1. C18H16FeNO3Re (#2): r2SCAN+rVV10 energy of formation -0.08 eV per atom
2. AlMnW (#107): r²SCAN (remark: With all its spins parallel, the crystal lies 54 meV per spin above this order in r2SCAN, which is far more than in the model. So its spins don't follow the model, and none of these values can be relied on) Curie Weiss temperature -114 K
3. Au2Mg6Rh (#164): r²SCAN interband ε2 (3 eV) 7.9, interband ε2 (5 eV) 3.3
4. Pd5Sn2Y (#71): r²SCAN states at the Fermi level per eV per atom of its element (Y 4d) 0.29, states at the Fermi level per eV per atom of its element (Pd 4d) 0.23, states at the Fermi level per eV per atom of its element (Sn 5s) 0.058, states at the Fermi level per eV per atom of its element (Sn 5p) 0.57
5. BeCaF5K (#15): r²SCAN electron mass (at 3° from the normal to the ab plane) 0.61 m_e, electron mass (at 3° from a) 0.62 m_e, electron mass (along b) 0.67 m_e
6. BrClMn (#12): r2SCAN+U+rVV10 shifted to the HSE06 gap refractive index at 589 nm (nearly perpendicular to the bc plane) 1.89, refractive index at 589 nm (at 4° from c) 1.94, refractive index at 589 nm (along b) 1.94
7. B6Ir11Zn6 (#47): r²SCAN mean Bader charge (Ir) -0.48 e, mean Bader charge (Zn) 0.69 e, mean Bader charge (B) 0.20 e
8. Ag6CrO8Si (#141): r²SCAN wavelength (dip in reflectance) 520 nm, reflectance (dip in reflectance) 21 %
9. AgPSe3Tl (#14): r2SCAN+rVV10 mean Bader charge (Tl) 0.59 e, mean Bader charge (Ag) 0.32 e, mean Bader charge (P) 0.41 e, mean Bader charge (Se) -0.44 e
10. ScNi2B2 (I4/mmm): r²SCAN bulk modulus 216 GPa
11. TaPd15Sn4 (P4/mmm): r²SCAN reflectance (450 nm) 59 %, reflectance (550 nm) 64 %, reflectance (633 nm) 67 %, reflectance (650 nm) 67 %
12. La3Pt2Au4 (C2/m): r²SCAN electrons per atom (filled shells, La 5d) 2.1, band centre from the Fermi level (filled shells, La 5d) -3.05 eV, electrons per atom (filled shells, La 4f) 0.2, band centre from the Fermi level (filled shells, La 4f) -2.61 eV, electrons per atom (filled shells, Pt 5d) 9.0, band centre from the Fermi level (filled shells, Pt 5d) -3.13 eV
13. Cl6LiOsRb (#149): r2SCAN+rVV10 volume 27.7 Å³ per atom
14. GeNa2S4Sr (#161): r²SCAN quadrupole coupling size (Ge) 8.84 MHz, highest NQR line (Ge) 1.46 MHz
15. C3H9NO3S (#19): r2SCAN+rVV10 shifted to the HSE06 gap refractive index at 589 nm (along a) 1.59, refractive index at 589 nm (along b) 1.60, refractive index at 589 nm (along c) 1.61
16. CuSnZnZr (#47): r²SCAN energy of formation -0.30 eV per atom